DFT results

Crystal  System  Method  Remark  Lowest segregation energy, referenced to an interstitial site in bulk W (negative values favour segregation) [eV]
N at the W(001)/TiN(001) coincidence interface  one solute atom per 0.80 nm², matched at 8:9 surface cells, rotated by 45°, TiN strained by -0.2% and -0.2%  r²SCAN  not checked against measurements; an idealized interface, with no sites tried inside the TiN  -3.39
O at the Σ3 (112)[1-10] symmetric tilt grain boundary in bcc W  one solute atom per 0.74 nm²  RPBE  the same calculation in r2SCAN missed its lab check  -1.53